formula	symmetry	system	method	remark	surface energy σ [J/m^2]
galena (PbS)	Fm-3m	(110) surface, 4.3 Å film	DFT-r2SCAN	doubtful: it includes the strain energy of another functional's geometry	0.24
WMoN	I41md	(110) surface, 7.5 Å film	MACE-MPA-0 (machine-learned potential)	-	2.29
(11-20)-oriented WSiC<sub>2</sub> surface	P3m1, trigonal	7.7 Å thick layer	DFT-PBEsol	-	2.25
(100)-oriented TiNbO<sub>4</sub> surface	Cmmm, orthorhombic	9.9 Å thick layer	DFT (LDA)	doubtful: it includes the strain energy of another functional's geometry	1.26
(0001)-oriented Au<sub>2</sub>InGa<sub>2</sub> surface	P6<sub>3</sub>/mmc, hexagonal	12.8 Å thick layer	DFT-PBEsol	-	0.81
(110)-oriented D03 Fe<sub>3</sub>Ni surface	-	4.0 Å thick layer	EAM (force field)	-	1.55
(11-20)-oriented CuPt-type InGaAs<sub>2</sub> surface	-	8.3 Å thick layer	DFT-PBEsol	-	0.56
(001)-oriented Ba<sub>2</sub>HfO<sub>4</sub> surface	I4/mmm, tetragonal	13.5 Å thick layer	DFT-PBE	-	0.48
RbGaF4	I-4m2	(100) surface, 3.7 Å film	DFT-PBE	doubtful: it includes the strain energy of another functional's geometry	0.18
(11-20)-oriented InAlN<sub>2</sub> surface	P3m1, trigonal	6.6 Å thick layer	DFT-PBE	doubtful: it includes the strain energy of another functional's geometry	1.29
(10-10)-oriented δ′-NbN surface	-	10.3 Å thick layer	DFT-PBEsol	doubtful: it includes the strain energy of another functional's geometry	2.65
(100)-oriented VCo<sub>3</sub> surface	I4/mmm, tetragonal	6.9 Å thick layer	DFT (LDA)	doubtful: it includes the strain energy of another functional's geometry	3.77